Computed values

compound & symmetry & functional & result \\
\hline
BaCa2Pd intermetallic & No. 63 & r²SCAN & mean Ba Bader volume 38.1 Å^3; mean Ca Bader volume 27.8 Å^3; mean Pd Bader volume 51.3 Å^3 \\
MgCo4Zn8 & I4/mmm & r²SCAN & mean Mg Bader volume 6.3 Å^3; mean Co Bader volume 13.4 Å^3; mean Zn Bader volume 14.7 Å^3 \\